DFT results

Task: estimate the r2SCAN result for Ta2TiN3 (space group No. 8).
Answer: electron-phonon coupling constant λ 0.435 and electronic MFP λ_e (T = 300 K) 3.650 nm